First-principles data

When an Al-on-Si substitution (AlSi) in HfSiO₄ (space group I4₁/amd) (25% Al) is calculated with mBJ, the net spin moment of the cell is 1 μB and the largest spin moment on one atom is 0.216 μB. When a Mg-on-Sc substitution (MgSc) in C14 Laves phase ScTc₂ (space group P6₃/mmc) (1 in 12) is calculated with r2SCAN+SOC, the substitution energy is 1.12 eV. We ran r2SCAN+SOC on V3Ag2SbS6 (space group P31m) and found that its density of states within about 0.4 eV of the Fermi level is 0.533 states/eV per atom. We ran r2SCAN+rVV10 on the (001) surface of CaNi4Ge6 (space group I-42m) (8.7 Å film) and found that its work function is 4.58 eV. We ran HSE06 on ordered LiTiPtAl₀.₅Ga₀.₅ (space group P4mm) (remark: doubtful: it includes the strain energy of another functional's geometry) and found that its energy of mixing from LiTiPtGa and LiTiPtAl in the P4/nmm structure is 1.762 meV/atom. We ran r2SCAN on a neutral Ru vacancy (site 3 of 5) in Ru5Rh4Pt (space group Pm) (40-atom cell, from the pure elements) and found that its formation energy is 1.95 eV. When intermetallic UNi₄Zn (space group F4̄3m) is calculated with WC, the density of states within about 0.4 eV of the Fermi level is 1.415 states/eV per atom. We ran mBEEF on the (110) surface plane of intermetallic V₃Ru (space group Fm3̄m) (10.4 Å film) and found that its work function is 4.64 eV. We ran r2SCAN on the (110) surface plane of vanadium chromium gallium selenide (V₂Cr₂GaSe₈) (space group Imm2) (15.1 Å film) and found that its surface energy is 0.27 J/m². When a neutral missing Ga atom (VGa) (12-fold site) in intermetallic BaNi₄Ga₆ (space group P6̄m2) (33-atom cell) is calculated with TASK, the density of states within about 0.4 eV of the Fermi level is 0.429 states/eV per atom. We ran r2SCAN+D4 on a neutral missing Cu atom (VCu) (4-fold site) in cesium copper bromide (CsCuBr₃) (space group I4/mmm) (30-atom cell) and found that its net spin moment of the cell is 1.05 μB and its largest spin moment on one atom is 0.440 μB. We ran rVV10 on ZnS₂C₂O₆F₆ (space group R3̄) and found that its volume is 12.9 Å³ per atom. We ran HISS on the (100) surface plane of mercury zinc sulfide (Hg₂ZnS₃) (space group Cmc2₁) (6.0 Å film) (remark: doubtful: it includes the strain energy of another functional's geometry) and found that its surface energy is 0.28 J/m². When an ultrathin sheet of ordered HfS₁.₅Se₀.₅ (space group P2₁/m) (3 layers) is calculated with r2SCAN+D3(BJ), the calculated band gap is 1.21 eV. When the (100) surface plane of lead tin selenide (PbSn₄Se₅) (space group C2/m) (12.2 Å film) is calculated with LAK (remark: doubtful: the cells may differ in a second way, such as a distortion that only some of them made, so their differences needn't come from the stated change), the electron affinity is 3.92 eV. We ran r2SCAN+SOC on the (110) surface of TiMo3 (space group Fm-3m) (6.6 Å film) and found that its surface energy is 2.82 J/m². When a Cu-on-Au substitution (CuAu) in intermetallic Be₁₂Au (space group I4/mmm) (1 in 4) is calculated with PBEsol, the density of states within about 0.4 eV of the Fermi level is 0.243 states/eV per atom. When Ti2CoGa (space group P4/mmm) is calculated with r2SCAN, the density of states within about 0.2 eV of the Fermi level is 1.044 states/eV per atom and the mean Fermi velocity is 1.971 10⁵ m/s. We ran rev-vdW-DF2 on niobium telluride (Nb₃Te₄) (space group P6₃/m) and found that its density of states within about 0.4 eV of the Fermi level is 0.475 states/eV per atom. We ran SOGGA on BaVNiAsP (space group C222₁) (remark: doubtful: it includes the strain energy of another functional's geometry) and found that its energy of mixing from BaVNiP2 and BaVNiAs2 in the I-4m2 structure is 2.777 meV/atom. We ran r2SCAN on Cs₂TeI₄ (space group I4/mmm) and found that its volume is 54.0 Å³ per atom. We ran LDA on rubidium manganese selenide (Rb₂Mn₃Se₄) (space group Ibam) (remark: not the ground state) and found that its largest spin moment on one atom is 4.728 μB. We ran LDA on the (11-20) surface of IrRhCoNi (space group R3m) (7.9 Å film) and found that its work function is 4.71 eV. We ran HSE06 on Cu substituting for Cd (site 2 of 3) in Cd2HgS3 (space group P1) (1 in 12) (remark: doubtful: it includes the strain energy of another functional's geometry) and found that its substitution energy is 1.85 eV.